DFT results

With SevenNet-0 (machine-learned potential), we obtain for a (100) slab of CeNiSb2 in P4/nmm, no. 129 (13.0 Å thick layer) a surface formation energy of 0.63 J m-2.

Calculations on a (100) slab of SrAg2Zn2 in P4/nmm, no. 129 (8.9 Å thick layer) with DFT (PBEsol) yield a surface formation energy of 0.82 J m-2.

With WC, we obtain for a (010) slab of Mg2Rh in Cmcm, no. 63 (13.6 Å thick layer) (remark: doubtful: it includes the strain energy of another functional's geometry) a surface formation energy of 1.38 J m-2.

Calculations on a (110) slab of V4W3Mn in P4/mmm, no. 123 (4.2 Å thick layer) with hybrid DFT (HSE06) (remark: doubtful: it includes the strain energy of another functional's geometry) yield a surface formation energy of 3.35 J m-2.

Calculations on a (100) slab of WRuO4 in Cmmm, no. 65 (10.2 Å thick layer) with DFT (PBEsol) yield a surface formation energy of 1.70 J m-2.

With DFT (PBEsol), we obtain for a (110) slab of RhGaSb in F-43m, no. 216 (8.6 Å thick layer) a surface formation energy of 1.00 J m-2.

Calculations on a (11-20) slab of InGaNAs in R3m, no. 160 (9.3 Å thick layer) with TM (remark: doubtful: it includes the strain energy of another functional's geometry) yield a surface formation energy of 0.32 J m-2.

With hybrid DFT (HSE06), we obtain for a (010) slab of SrPt2As2 in P21/c, no. 14 (6.7 Å thick layer) (remark: doubtful: it includes the strain energy of another functional's geometry) a surface formation energy of 0.73 J m-2.

With hybrid DFT (HSE06), we obtain for a (11-20) slab of SrSn2Ge2 in P-3m1, no. 164 (9.6 Å thick layer) (remark: doubtful: it includes the strain energy of another functional's geometry) a surface formation energy of 0.53 J m-2.

With PET-OMAD-S (machine-learned potential), we obtain for a (11-20) slab of Pd3AuSn6 in R-3m, no. 166 (6.6 Å thick layer) a surface formation energy of 0.77 J m-2.

Calculations on a (100) slab of beta-silver aluminate (5.3 Å thick layer) with DFT (r2SCAN) yield a surface formation energy of 0.76 J m-2.

Calculations on a (101) slab of SrCa5Zn4 in P4/mmm, no. 123 (10.8 Å thick layer) with DFT (r2SCAN) yield a surface formation energy of 0.76 J m-2.

Calculations on the (001) surface of Fe2GeO5 in Cmcm (14.2 Å film) with rigid-ion Morse (force field) yield a surface formation energy of 2.31 J m-2.

Calculations on the (001) surface of YCo2In in Pmma (14.1 Å film) with MACE-MPA-0 (machine-learned potential) yield a surface formation energy of 0.72 J m-2.

With DFT (r2SCAN), we obtain for a (100) slab of In3Ga2As5 in C2, no. 5 (14.0 Å thick layer) a surface formation energy of 1.00 J m-2.

Calculations on a (11-20) slab of Au3Ag3In2 in P3m1, no. 156 (5.9 Å thick layer) with WC (remark: doubtful: it includes the strain energy of another functional's geometry) yield a surface formation energy of 1.03 J m-2.